Simulation summary

According to PBEsol, monoclinic ordered ZnSe0.5S0.5 in Cm has a formation energy of -0.73 eV/atom.